oxidative addition reaction Ir(CH2CHCH2)(CO)3 + CH3CH2I → Ir(CH2CHCH2)(C2H5)I(CO)3 in the gas phase by ωB97X-D3(BJ) => Hirshfeld atomic charge q(Ir) in the product 0.15 e